Simulation summary

When the Zn-Mg pair (Zn_Ga–Mg_Zn) in indium gallium zinc oxide (InGaZnO4) (#10) (cation-ordered cell, M = 1 μB at charge 0, M = 0 μB at charge -1) is calculated with r2SCAN meta-GGA, the generalised configuration coordinate offset ΔQ between the 0 and -1 charge states is 1.11 amu^½ Å and the largest shift in atomic position between the relaxed 0 and -1 charge states is 0.10 angstrom.

When an Au-for-Ti substitution in rutile titanium(IV) oxide (magnetic moment 1 μB in charge state 0 and 0 μB in charge state -1, metastable configuration in charge states 0 and -1) is calculated with r2SCAN meta-GGA (remark: one charge is never the lowest (negative U); depends on the cell's size; a lower state was found), the generalised configuration coordinate offset ΔQ between the 0 and -1 charge states is 1.06 amu^½ Å and the largest shift in atomic position between the relaxed 0 and -1 charge states is 0.11 angstrom.

When a S vacancy in zinc blende ZnS (total magnetic moment 1 μB for q = +1 and 0 μB for q = 0) is calculated with DD-r2SCAN (remark: one charge is never the lowest (negative U)), the generalised configuration coordinate offset ΔQ between the +1 and 0 charge states is 10.11 amu^½ Å and the largest shift in atomic position between the relaxed +1 and 0 charge states is 0.66 angstrom.

When interstitial O near the interface of amorphous Al2O3 on amorphous SiO2 (2.7 Å into the amorphous Al2O3 from interface 1, bonded to 1 Al + 1 Si at charge 0, bonded to 3 Al at charge -2) is calculated with HSE06 hybrid DFT (remark: one site in one model; a metastable level; the defect moves or rebonds away from this site; its depth differs with its charge; this method missed its lab check; includes rebonding), the mass-weighted structural difference between the equilibrium geometries in charge states 0 and -1 is 15.8 amu^½ Å.

When an O vacancy in cubic scandium sesquioxide (#206) (total magnetic moment 0 μB for q = +2 and 1 μB for q = +1) is calculated with HSE06 hybrid DFT, the generalised configuration coordinate offset ΔQ between the +2 and +1 charge states is 2.03 amu^½ Å and the largest shift in atomic position between the relaxed +2 and +1 charge states is 0.15 angstrom.

When a Re-for-Cd substitution in cadmium(II) telluride (CdTe) (total magnetic moment 1 μB for q = +2 and 0 μB for q = +1) is calculated with DD-r2SCAN, the generalised configuration coordinate offset ΔQ between the +2 and +1 charge states is 2.93 amu^½ Å and the largest shift in atomic position between the relaxed +2 and +1 charge states is 0.10 angstrom.

When S substituting for O near the interface of amorphous HfO2 on single-layer MoS2 (3-coordinated site (all Hf) in amorphous HfO2, 5.5 Å away from interface 2) is calculated with HSE06+D3(BJ) (remark: one site in one model; not converged with the cell's size; its depth differs with its charge; this method missed its lab check; includes rebonding), the mass-weighted structural difference between the equilibrium geometries in charge states +4 and +2 is 18.2 amu^½ Å.

When an O vacancy near the interface of amorphous Al2O3 on bixbyite In2O3(001) (3-coordinated site (all Al) in amorphous Al2O3, 3.1 Å away from interface 2) is calculated with HSE06 hybrid DFT (remark: one site in one model; one charge is only metastable; not converged with the cell's size; a lower structure may be missing; this method missed its lab check; includes rebonding), the mass-weighted structural difference between the equilibrium geometries in charge states +2 and 0 is 16.5 amu^½ Å.

When the vacancy-W pair (V_Hf–W_Hf) in monoclinic hafnium(IV) oxide (total magnetic moment 0 μB for q = 0 and 1 μB for q = -1) is calculated with r2SCAN meta-GGA (remark: one charge is never the lowest (negative U)), the generalised configuration coordinate offset ΔQ between the 0 and -1 charge states is 5.76 amu^½ Å and the largest shift in atomic position between the relaxed 0 and -1 charge states is 1.04 angstrom.

We ran DD-r2SCAN on a C-for-O substitution in α-aluminum(III) oxide (total magnetic moment 0 μB for q = +2 and 1 μB for q = +1) (remark: it has rearranged away from the named sites; one charge is never the lowest (negative U)) and found that its generalised configuration coordinate offset ΔQ between the +2 and +1 charge states is 3.44 amu^½ Å and its largest shift in atomic position between the relaxed +2 and +1 charge states is 0.55 angstrom.

We ran HSE06 hybrid DFT on the H-S pair (H_i–S_O) in low quartz (silicon(IV) oxide) (total spin moment of 0 μB in the +1 charge state and 1 μB in the 0 charge state, with a metastable structure in the 0 charge state) (remark: one charge is never the lowest (negative U)) and found that its generalised configuration coordinate offset ΔQ between the +1 and 0 charge states is 2.46 amu^½ Å and its largest shift in atomic position between the relaxed +1 and 0 charge states is 1.41 angstrom.

We ran HISS on the vacancy-Mg pair (V_Al–Mg_Al) in aluminium nitride (AlN) (total magnetic moment 3 μB for q = -1 and 2 μB for q = -2) (remark: the spin is unsure; the pair isn't bound at some charges) and found that its generalised configuration coordinate offset ΔQ between the -1 and -2 charge states is 1.21 amu^½ Å and its largest shift in atomic position between the relaxed -1 and -2 charge states is 0.14 angstrom.